amorphous In-Ga-Zn oxide (In:Ga:Zn = 2:1:3), O atom (bonded to 2 In and 1 Zn; 1.88 Å from the defect) at interstitial H (charge +1; as a hydroxyl; nearest metals In at 2.3 Å, Zn at 2.5 Å, In at 2.6 Å, Zn at 3.0 Å and In at 3.1 Å); r2SCAN (remark: not checked against measurements; a learned potential made the glass; without the cell's charged background, about 0.2 eV higher per unit of positive charge; with the core hole its sign may differ); O 1s binding energy shift in the initial-state approximation, relative to the O mean in the pristine film: -0.92 eV; initial-state O 1s core-level binding energy shift relative to the same atom in the defect-free structure: 0.25 eV
4H-carborundum, (P_C + V_C) complex, 4H polytype, charge 0, spin 1/2, on the hexagonal site of C and the quasi-cubic site of C, about Cs symmetry, nucleus: Si with 4 C at 1.88 to 1.89 Å, 3.11 Å from the atom with the most spin, mean of 2 alike; PBEsol on HSE06 geometries (remark: this charge is never the stable one; the isotropic part lacks core polarization); Si-29 contact hyperfine constant: -11.1 MHz; anisotropic ²⁹Si hyperfine constant b (A∥ = a + 2b): -0.78 MHz
Nb in Im-3m, Ti migration by the vacancy mechanism, on Nb's site, paired with a vacancy of Nb; RPBE on r²SCAN geometries (remark: not checked against measurements); 3D migration barrier: 0.56 eV; highest saddle-point energy for solute jumps, relative to the most stable solute–vacancy pair: 0.47 eV; binding energy of the solute–vacancy pair (positive values mean binding): 0.13 eV
clean Ru(0001) surface, tetrakis(tert-butoxo)hafnium adsorbed on a full inhibitor layer of acetic acid (bound by AcOH → C2H3O2* + ½ H2; 7.6 per nm²), less one molecule per cell,, 1.57 nm² periodic slab model; transition-state theory on optB88-vdW//r²SCAN+rVV10 (remark: not checked against measurements; with estimated vibrations); log10(k_des/s⁻¹) for molecular desorption at 150 °C: 10.2; log10(k_des/s⁻¹) for molecular desorption at 250 °C: 12.2